Simulation summary

Crystal, System, Theory, Remark, Result
"indium zinc oxide (amorphous, 5 In per 1 Zn)", "In atom (neighbours O at 2.11, 2.12, 2.17, 2.24 and 2.39 Å; H at 1.81 Å; nearest metal In at 3.29 Å; 1.81 Å from the defect) at interstitial H (charge -1; as H on metal; nearest metals In at 1.8 Å, In at 2.1 Å, In at 2.8 Å, In at 3.1 Å and In at 3.2 Å)", HSE06 on r2SCAN geometries, "such values missed their lab check, which had only other elements; a learned potential made the glass; usually not the lowest form at this charge", C_Q (e²qQ/h) of ¹¹⁵In 166 MHz; EFG asymmetry parameter η 0.25
amorphous 3:2:1 indium-gallium-zinc oxide, "In atom (bonded to 5 O; 3.48 Å from the defect) at an O vacancy holding one H (charge -1; as H on metal; the missing O was bonded to 3 In; nearest metals In at 1.9 Å, In at 2.0 Å, In at 2.4 Å, In at 3.0 Å and Ga at 3.5 Å)", LAK on r2SCAN geometries, "such values missed their lab check, which had only other elements; a learned potential made the glass; metals trap two of the electrons, and in HSE06 such forms are almost never as stable as charge +1", C_Q (e²qQ/h) of ¹¹⁵In -99 MHz
"indium zinc oxide (amorphous, 2 In per 1 Zn)", "In atom (bonded to 5 O; 3.70 Å from the defect) at an O vacancy (charge +2; the missing O was bonded to 3 In and 1 Zn; nearest metals In at 2.3 Å, In at 2.3 Å, In at 2.6 Å, Zn at 2.7 Å and In at 3.3 Å)", LAK on r2SCAN geometries, "such values missed their lab check, which had only other elements; a learned potential made the glass; includes a lasting rearrangement of the glass", C_Q (e²qQ/h) of ¹¹⁵In 197 MHz
amorphous 2:1:1 indium-gallium-zinc oxide, "In atom (bonded to 6 O; 3.20 Å from the defect) at interstitial H (charge +1; as a hydroxyl; nearest metals Ga at 2.3 Å, In at 2.6 Å, In at 2.8 Å, Ga at 3.1 Å and In at 3.2 Å)", HSE06 on r2SCAN geometries, "such values missed their lab check, which had only other elements; a learned potential made the glass; includes a lasting rearrangement of the glass", C_Q (e²qQ/h) of ¹¹⁵In -226 MHz
"indium gallium oxide (amorphous, 3 In per 1 Ga)", "In atom (bonded to 6 O at 2.07 to 2.39 Å), defect-free, quenched sample 8", HSE06 on r2SCAN geometries, "such values missed their lab check, which had only other elements; a learned potential made the glass", C_Q (e²qQ/h) of ¹¹⁵In 293 MHz
amorphous 4:1:1 indium-gallium-zinc oxide, "In atom (neighbours O at 2.12, 2.16, 2.19, 2.20 and 2.21 Å; H at 1.80 Å; nearest metal In at 2.96 Å; 1.8 Å from the defect) at an O vacancy holding two H (charge 0; as two H on metals; the missing O was bonded to 4 In; nearest metals In at 2.1 Å, In at 2.2 Å, In at 2.3 Å, In at 2.4 Å and Ga at 3.2 Å)", HSE06 on r2SCAN geometries, "such values missed their lab check, which had only other elements; a learned potential made the glass", C_Q (e²qQ/h) of ¹¹⁵In -186 MHz; EFG asymmetry parameter η 0.31
"indium zinc oxide (amorphous, 1 In per 2 Zn)", "In atom (bonded to 6 O; 3.36 Å from the defect) at an O vacancy holding one H (charge +1; as H on metal; the missing O was bonded to 2 In and 2 Zn; nearest metals Zn at 1.9 Å, In at 2.3 Å, Zn at 2.6 Å, In at 2.7 Å and Zn at 3.1 Å)", LAK on r2SCAN geometries, "such values missed their lab check, which had only other elements; a learned potential made the glass", C_Q (e²qQ/h) of ¹¹⁵In 164 MHz
amorphous 1:2:1 indium-gallium-zinc oxide, "In atom (bonded to 5 O; to 6 O without the defect; 2.50 Å from the defect) at an O vacancy with two H 2.2 and 4.7 Å away (charge +2; as one H on metal and a hydroxyl; the missing O was bonded to 2 In, 1 Ga and 1 Zn; the metals nearest to the vacant site are Zn at 2.0 Å, Ga at 2.1 Å, In at 2.5 Å, In at 2.9 Å and Ga at 3.2 Å)", HSE06 on r2SCAN geometries, "such values missed their lab check, which had only other elements; a learned potential made the glass", C_Q (e²qQ/h) of ¹¹⁵In -451 MHz
amorphous 5:1:6 indium-gallium-zinc oxide, "In atom (bonded to 6 O; 3.28 Å from the defect) at an O vacancy with one H 2.7 Å away (charge -1; as H on metal; the missing O was bonded to 1 In, 1 Ga and 1 Zn; the metals nearest to the vacant site are Ga at 1.6 Å, Zn at 1.7 Å, In at 2.3 Å, Zn at 3.2 Å and Zn at 3.7 Å)", LAK on r2SCAN geometries, "such values missed their lab check, which had only other elements; a learned potential made the glass; it may ionize in a larger cell; metals trap two of the electrons, and in HSE06 such forms are almost never as stable as charge +1", C_Q (e²qQ/h) of ¹¹⁵In 177 MHz
non-crystalline In₂O₃, "In atom (bonded to 5 O at 2.07 to 2.37 Å), defect-free, quenched sample 5", HSE06 on r2SCAN geometries, "such values missed their lab check, which had only other elements; a learned potential made the glass", C_Q (e²qQ/h) of ¹¹⁵In -215 MHz
amorphous In-Ga-Zn oxide (In:Ga:Zn = 3:1:1), "In atom (bonded to 5 O; 3.97 Å from the defect) at an O vacancy with one H 2.2 Å away (charge -1; as H on metal; the missing O was bonded to 2 In and 1 Zn; the metals nearest to the vacant site are In at 1.6 Å, Zn at 1.7 Å, In at 2.4 Å, Ga at 3.3 Å and In at 3.5 Å)", r2SCAN, "such values missed their lab check, which had only other elements; a learned potential made the glass; it may ionize in a larger cell; metals trap two of the electrons, and in HSE06 such forms are almost never as stable as charge +1", C_Q (e²qQ/h) of ¹¹⁵In 243 MHz; EFG asymmetry parameter η 0.76
"indium gallium oxide (amorphous, 2 In per 1 Ga)", "In atom (bonded to 7 O; to 6 O without the defect; 3.04 Å from the defect) at an O vacancy (charge +2; the missing O was bonded to 2 In and 1 Ga; nearest metals Ga at 2.0 Å, In at 2.3 Å, In at 2.5 Å, Ga at 2.7 Å and In at 3.0 Å)", r2SCAN, "such values missed their lab check, which had only other elements; a learned potential made the glass", C_Q (e²qQ/h) of ¹¹⁵In -213 MHz; EFG asymmetry parameter η 0.27
"indium gallium oxide (amorphous, 1 In per 2 Ga)", "In atom (bonded to 4 O and 1 H; to 5 O without the defect; 2.12 Å from the defect) at an O vacancy holding one H (charge +1; as H on metal; the missing O was bonded to 2 In and 2 Ga; nearest metals Ga at 1.9 Å, In at 2.1 Å, In at 2.3 Å, Ga at 2.5 Å and Ga at 3.7 Å)", HSE06 on r2SCAN geometries, "such values missed their lab check, which had only other elements; a learned potential made the glass; the structure isn't a minimum in HSE06", C_Q (e²qQ/h) of ¹¹⁵In 294 MHz
amorphous 2:1:3 indium-gallium-zinc oxide, "In atom (bonded to 6 O; 2.50 Å from the defect) at interstitial H (charge -1; as a hydroxyl; nearest metals Zn at 2.3 Å, In at 2.5 Å, Zn at 2.6 Å, In at 2.8 Å and In at 2.8 Å)", LAK on r2SCAN geometries, "such values missed their lab check, which had only other elements; a learned potential made the glass; it may ionize in a larger cell; metals trap two of the electrons, and in HSE06 such forms are almost never as stable as charge +1; the sign means little, as η is near 1", C_Q (e²qQ/h) of ¹¹⁵In 68 MHz
"indium gallium oxide (amorphous, 1 In per 1 Ga)", "In atom (with a share of the trapped electrons; neighbours O at 2.07, 2.18, 2.28 and 2.38 Å; nearest metal Ga at 2.72 Å; 1.48 Å from the defect) at an O vacancy holding one H (charge -1; as H on metal; the missing O was bonded to 1 In and 3 Ga; nearest metals In at 1.5 Å, Ga at 1.7 Å, Ga at 2.1 Å, Ga at 2.7 Å and Ga at 3.0 Å)", r2SCAN, "such values missed their lab check, which had only other elements; a learned potential made the glass; metals trap two of the electrons, and in HSE06 such forms are almost never as stable as charge +1; includes a lasting rearrangement of the glass", C_Q (e²qQ/h) of ¹¹⁵In -399 MHz; EFG asymmetry parameter η 0.71
"indium zinc oxide (amorphous, 1 In per 1 Zn)", "In atom (bonded to 6 O; 3.96 Å from the defect) at interstitial H (charge +1; as a hydroxyl; nearest metals In at 2.6 Å, In at 2.6 Å, In at 2.8 Å, Zn at 2.9 Å and Zn at 3.1 Å)", LAK on r2SCAN geometries, "such values missed their lab check, which had only other elements; a learned potential made the glass", C_Q (e²qQ/h) of ¹¹⁵In -195 MHz
amorphous 10:1:1 indium-gallium-zinc oxide, "In atom (bonded to 4 O; to 5 O without the defect; 2.24 Å from the defect) at an O vacancy (charge 0; the missing O was bonded to 4 In; nearest metals In at 1.4 Å, In at 2.1 Å, In at 2.2 Å, In at 2.5 Å and In at 3.8 Å)", LAK on r2SCAN geometries, "such values missed their lab check, which had only other elements; a learned potential made the glass; it may ionize in a larger cell", C_Q (e²qQ/h) of ¹¹⁵In -99 MHz
"indium gallium oxide (amorphous, 1 In per 5 Ga)", "In atom (bonded to 6 O; 3.66 Å from the defect) at an O vacancy (charge 0; the missing O was bonded to 1 In and 2 Ga; nearest metals Ga at 1.3 Å, Ga at 1.4 Å, In at 2.6 Å, Ga at 3.3 Å and In at 3.7 Å)", LAK on r2SCAN geometries, "such values missed their lab check, which had only other elements; a learned potential made the glass; the sign means little, as η is near 1", C_Q (e²qQ/h) of ¹¹⁵In 208 MHz
amorphous In-Ga-Zn oxide (In:Ga:Zn = 1:3:2), "In atom (bonded to 6 O; 3.85 Å from the defect) at an O vacancy (charge 0; the missing O was bonded to 2 Ga and 2 Zn; nearest metals Zn at 1.5 Å, Ga at 1.5 Å, Zn at 2.3 Å, Ga at 2.3 Å and Ga at 3.5 Å)", LAK on r2SCAN geometries, "such values missed their lab check, which had only other elements; a learned potential made the glass", C_Q (e²qQ/h) of ¹¹⁵In 175 MHz